DFT results

| compound | space group | system | theory | result |
|---|---|---|---|---|
| Ga₄As₂BiP | I4̄, no. 82 | +0.8% equibiaxial strain in (110) | PET-OMat-S (machine-learned potential) | lowest q = 0 optical phonon frequency ν_opt (minus sign if imaginary) 61.55 1/cm |
| Sc₂Ru₃Pt | R3̄m, no. 166 | - | r²SCAN | electronic density of states near the Fermi level (within about 0.2 eV) 0.637 states/eV per atom; VRH shear modulus G 75.60 GPa; aggregate Young's modulus Y (VRH) 201.7 GPa; single-crystal elastic constant C11 312.5 GPa; single-crystal elastic constant C12 192.0 GPa; single-crystal elastic constant C13 121.9 GPa |
| GeSi3 | R3m | - | r²SCAN | a 3.883 Å; length of lattice vector c 19.02 Å; crystal density 3.148 g cm⁻³; average nearest-neighbor distance 2.364 Å; shortest bond length from Si to its first coordination sphere 2.351 Å; first-shell Si bond distance (max.) 2.404 Å |
| HgMg₂S₂Se | R3m, no. 160 | - | GGA-PBEsol | highest zone-center phonon frequency of the computed cell 333.4 1/cm |